Within AM05, rock-salt SrO (Fm-3m) is found to have an elastic-constant Debye temperature T_D of 433.4 K. Measurements on it find a Debye temperature of 438.5 K (rock salt, 296 K, from elastic constants, Hill average of single-crystal elastic constants, ultrasonic pulse).

orthorhombic GaCa (Pnma) was studied in PBEsol, where its elastic-constant Debye temperature T_D equals 301.3 K.

orthorhombic Pt2Nb3W3 (Pmm2) was studied in PBEsol, where its elastic-constant Debye temperature T_D equals 341.7 K.

Within r2SCAN, tetragonal Ga2AlHf (P4/mmm) is found to have an elastic-constant Debye temperature T_D of 289.7 K.